| crystal | space group | system | functional | result |
|---|---|---|---|---|
| Cd₅S₅TeZn | Cm | neutral hydrogen interstitial (Hᵢ), 36 atoms/cell | DFT-r2SCAN | calculated maximum gap around the Fermi energy 0.776 eV; calculated energy gap between occupied and unoccupied states 0.000 eV |
| HfSe₃Te₃Zr₂ | Cm | atomically thin sheet, 2-layer | rVV10 | calculated VBM–CBM gap 0.00 eV |
| Pd₈SbTe₂ | C2/m | - | DFT-r2SCAN | a-axis lattice constant 15.24 Å; b 4.170 Å; unit-cell parameter c 6.266 Å; D_calc 10.75 g/cm3; ⟨dNN⟩ 2.685 Å; cell angle beta (conventional cell) 107.6 degrees |
| Cd₃Mg₃S₅Se | Pm | neutral cadmium antisite on the magnesium site (CdMg) (site 2 of 3), 24 atoms/cell | DFT-r2SCAN | mean outward NN displacement Δr around the defect 0.075 Å; maximum host-atom displacement Δr_max 0.092 Å |
| La2Cu3Ga | Fmmm | neutral La-on-Ga antisite, 36-atom cell, from the pure elements | DFT-r2SCAN | formation energy E_f 2.00 eV |
| GaSi₂Y₂ | Immm | - | DFT-PBEsol | density of states within about 0.2 eV of the Fermi energy 0.480 states/eV per atom; VRH shear modulus G 56.25 GPa; E_Hill 139.6 GPa; Poisson's ratio (Voigt–Reuss–Hill average) 0.241; longitudinal sound speed in the polycrystalline material 5.691 km s⁻¹; isotropic aggregate VS 3.325 km s⁻¹ |
| ordered La₂Si₀.₅Ge₀.₅Br₂ | P2/m | - | PBEsol+D3 | formation energy -1.64 eV per atom |
| IrTi₃ | Immm | neutral titanium monovacancy (VTi) (site 1 of 2), 36 atoms/cell | DFT-r2SCAN | mean outward NN displacement Δr around the defect 0.002 Å; maximum host-atom displacement Δr_max 0.089 Å |